{"compound": "the gas-phase dissociative electron attachment e⁻ + B(OH)3 → B(OH)2⁻ + OH", "method": "B2GP-PLYP-D3(BJ)//ωB97X-D3(BJ)", "remark": "not checked against measurements", "0 K thermochemical limit for the reaction [eV]": 5.83}
{"compound": "gas-phase dissociative ionization e⁻ + ZrCl2(OMe) → ZrCl(OMe)⁺ + Cl + 2 e⁻", "method": "CCSD(T)//ωB97X-D3(BJ)", "remark": "not checked against measurements", "0 K thermochemical limit for the reaction [eV]": 11.86}
{"compound": "dissociative electron attachment to gas-phase SiH2Cl yielding SiH2⁻ + Cl", "method": "ωB97M-V//ωB97X-D3(BJ)", "remark": "not checked against measurements", "0 K thermochemical limit for the reaction [eV]": 2.62}
{"compound": "gas-phase dissociative electron attachment e⁻ + SbMe → Sb + CH3⁻", "method": "CCSD(T)//ωB97X-D3(BJ)", "remark": "not checked against measurements", "0 K thermochemical limit for the reaction [eV]": 1.92}
{"compound": "gas-phase dissociative ionization e⁻ + TaCl2(NMe2) → TaCl(NMe2) + Cl⁺ + 2 e⁻", "method": "CCSD(T)//ωB97X-D3(BJ)", "remark": "not checked against measurements; a ground state's spin is unsure", "0 K thermochemical limit for the reaction [eV]": 17.71}
{"compound": "electron-induced dipolar dissociation (DD) of an isolated CrF molecule into Cr⁺ and F⁻", "method": "ωB97M-V//ωB97X-D3(BJ)", "remark": "not checked against measurements", "0 K thermochemical limit for the reaction [eV]": 8.40}
{"compound": "dissociative electron attachment to gas-phase GaOBr yielding GaO⁻ + Br", "method": "B2GP-PLYP-D3(BJ)//ωB97X-D3(BJ)", "remark": "not checked against measurements", "0 K thermochemical limit for the reaction [eV]": 0.64}
{"compound": "gas-phase ion-pair formation e⁻ + Hmmp → mmp⁺ (rearranged) + H⁻ + e⁻", "system": "parent molecule: 1-methoxy-2-methyl-2-propanol, mmp: 1-methoxy-2-methyl-2-propoxyl radical", "method": "CCSD(T)//ωB97X-D3(BJ)", "remark": "not checked against measurements", "0 K thermochemical limit for the reaction [eV]": 9.40}
{"compound": "the gas-phase dissociative electron attachment e⁻ + InH2Br → InHBr + H⁻", "method": "B2GP-PLYP-D3(BJ)//ωB97X-D3(BJ)", "remark": "not checked against measurements", "0 K thermochemical limit for the reaction [eV]": 2.28}
{"compound": "gas-phase dissociative ionization e⁻ + CMe2 → CMe + CH3⁺ + 2 e⁻", "method": "B2GP-PLYP-D3(BJ)//ωB97X-D3(BJ)", "remark": "not checked against measurements; a ground state's spin is unsure", "0 K thermochemical limit for the reaction [eV]": 13.20}
{"compound": "the gas-phase ion-pair formation e⁻ + ZrF4(PH3) → ZrF3(PH3)⁺ + F⁻ + e⁻", "method": "r²SCAN-D4//ωB97X-D3(BJ)", "remark": "not checked against measurements", "0 K thermochemical limit for the reaction [eV]": 9.59}
{"compound": "gas-phase dissociative ionization e⁻ + BMe2Et → BMeEt⁺ + CH3 + 2 e⁻", "method": "PBE0-D3(BJ)//ωB97X-D3(BJ)", "remark": "not checked against measurements", "0 K thermochemical limit for the reaction [eV]": 10.27}
{"compound": "gas-phase NH3⁺ formation via e⁻ + AuCl(NH3) → AuCl + NH3⁺ + 2e⁻", "method": "CCSD(T)//ωB97X-D3(BJ)", "remark": "not checked against measurements", "0 K thermochemical limit for the reaction [eV]": 12.14}
{"compound": "gas-phase dissociative ionization e⁻ + SeMe(SH) → Se(SH)⁺ + CH3 + 2 e⁻", "method": "CCSD(T)//ωB97X-D3(BJ)", "remark": "not checked against measurements; a ground state's spin is unsure", "0 K thermochemical limit for the reaction [eV]": 11.48}
{"compound": "gas-phase ion-pair formation e⁻ + Hguan → (CH3)2CHNHC(N(CH3)2)NC(CH3)2⁺ + H⁻ + e⁻", "system": "parent molecule: N,N'-diisopropyl-N'',N''-dimethylguanidine", "method": "r²SCAN-D4//ωB97X-D3(BJ)", "remark": "not checked against measurements", "0 K thermochemical limit for the reaction [eV]": 7.18}
{"compound": "gas-phase ion-pair formation e⁻ + MoEtCl4 → MoEtCl3⁺ (rearranged) + Cl⁻ + e⁻", "method": "PBE0-D3(BJ)//ωB97X-D3(BJ)", "remark": "not checked against measurements", "0 K thermochemical limit for the reaction [eV]": 6.74}
{"compound": "gas-phase dissociative ionization e⁻ + BMeCl2 → BMeCl⁺ + Cl + 2 e⁻", "method": "PBE0-D3(BJ)//ωB97X-D3(BJ)", "remark": "not checked against measurements", "0 K thermochemical limit for the reaction [eV]": 11.90}
{"compound": "gas-phase dissociative ionization e⁻ + tBuCOOH → (CH3)3CCO2⁺ (as loosely held pieces) + H + 2 e⁻", "system": "parent molecule: pivalic acid", "method": "ωB97M-V//ωB97X-D3(BJ)", "0 K thermochemical limit for the reaction [eV]": 10.22}
{"compound": "the gas-phase dissociative ionization e⁻ + PbS → Pb + S⁺ + 2 e⁻", "method": "ωB97M-V//ωB97X-D3(BJ)", "remark": "not checked against measurements; an atom's spin-orbit lowering may be too small", "0 K thermochemical limit for the reaction [eV]": 14.11}
{"compound": "dissociative electron attachment to gas-phase CHF2I yielding CHFI⁻ + F", "method": "CCSD(T)//ωB97X-D3(BJ)", "remark": "not checked against measurements", "0 K thermochemical limit for the reaction [eV]": 3.36}
{"compound": "the gas-phase dissociative electron attachment e⁻ + ScH(NHMe)2 → Sc(NHMe)2 + H⁻", "method": "ωB97M-V//ωB97X-D3(BJ)", "remark": "not checked against measurements", "0 K thermochemical limit for the reaction [eV]": 2.48}
{"compound": "gas-phase electron-impact dissociative ionization BeBr2 + e⁻ → Br⁺ + BeBr + 2e⁻", "method": "ωB97M-V//ωB97X-D3(BJ)", "remark": "not checked against measurements", "0 K thermochemical limit for the reaction [eV]": 16.57}
{"compound": "electron-attachment-induced cleavage of vapor-phase TaOI into neutral TaO and the atomic iodine anion", "method": "PBE0-D3(BJ)//ωB97X-D3(BJ)", "remark": "not checked against measurements; a ground state's spin is unsure", "0 K thermochemical limit for the reaction [eV]": 0.19}
{"compound": "the gas-phase dissociative electron attachment e⁻ + Cr(CO)5 → Cr(CO)4⁻ + CO", "method": "ωB97M-V//ωB97X-D3(BJ)", "remark": "not checked against measurements", "0 K thermochemical limit for the reaction [eV]": 0.03}
{"compound": "the gas-phase dissociative ionization e⁻ + ZnH(NiPr2) → ZnH + NiPr2⁺ (rearranged) + 2 e⁻", "method": "r²SCAN-D4//ωB97X-D3(BJ)", "remark": "not checked against measurements", "0 K thermochemical limit for the reaction [eV]": 8.16}
{"compound": "dissociative electron attachment to gas-phase MoI2 yielding MoI⁻ + I", "method": "CCSD(T)//ωB97X-D3(BJ)", "remark": "not checked against measurements", "0 K thermochemical limit for the reaction [eV]": 1.05}
{"compound": "formation of the IrCl2⁺/Br⁻ ion pair in electron collisions with free IrCl2Br molecules", "method": "CCSD(T)//ωB97X-D3(BJ)", "remark": "not checked against measurements", "0 K thermochemical limit for the reaction [eV]": 8.68}
{"compound": "the gas-phase dissociative ionization e⁻ + PtMe(cod) → Pt(cod)⁺ + CH3 + 2 e⁻", "system": "cod: 1,5-cyclooctadiene", "method": "ωB97M-V//ωB97X-D3(BJ)", "remark": "not checked against measurements", "0 K thermochemical limit for the reaction [eV]": 8.59}
{"compound": "the gas-phase ion-pair formation e⁻ + Mo(MeCp)(CO)(NO) → Mo(MeCp)(NO)⁻ + CO⁺ + e⁻", "method": "B2GP-PLYP-D3(BJ)//ωB97X-D3(BJ)", "remark": "not checked against measurements; the double hybrid and the other functionals disagree; spin-contaminated", "0 K thermochemical limit for the reaction [eV]": 15.84}
{"compound": "AlBr⁺ + I + 2e⁻ channel in electron ionization of gaseous AlBrI", "method": "ωB97M-V//ωB97X-D3(BJ)", "remark": "not checked against measurements", "0 K thermochemical limit for the reaction [eV]": 10.46}
{"compound": "process e⁻ + BH2(CF3) → BH2⁻ + CF3 (DEA, gas phase)", "method": "B2GP-PLYP-D3(BJ)//ωB97X-D3(BJ)", "remark": "not checked against measurements; a ground state's spin is unsure", "0 K thermochemical limit for the reaction [eV]": 4.16}
{"compound": "gas-phase ion-pair formation e⁻ + ZnMe(OtBu) → ZnMe⁻ + OtBu⁺ (rearranged) + e⁻", "method": "PBE0-D3(BJ)//ωB97X-D3(BJ)", "remark": "not checked against measurements", "0 K thermochemical limit for the reaction [eV]": 8.80}